1. CsInO6Pb2 (#12): r2SCAN+rVV10 G 21 GPa, E-modulus 56 GPa
2. BiCu2LaSe4 (#156): r2SCAN G 24 GPa, E-modulus 63 GPa
3. PON (I212121): r2SCAN G 60 GPa, E-modulus 133 GPa
4. LiErO2 (I41/amd): PBE G 56 GPa, E-modulus 142 GPa
5. CsSb3Zn4 (#123): r2SCAN+rVV10 G 14.5 GPa, E-modulus 37.8 GPa
6. WRe2B6 (Cmcm): r2SCAN G 280 GPa, E-modulus 660 GPa
7. GaIrY (#62): PBE G 33.3 GPa, E-modulus 92 GPa
8. B6Co3V (#38): r2SCAN G 150 GPa, E-modulus 385 GPa